DFT results

AlHgRbF6 (space group P312), lattice parameters set to RbHgGaF6 values | HISS+SOC (remark: without LO-TO splitting) | highest zone-center phonon frequency 553 cm⁻¹
SnMg2GeS6 (space group R3) | GGA-PBEsol | volume 19.8 Å³ per atom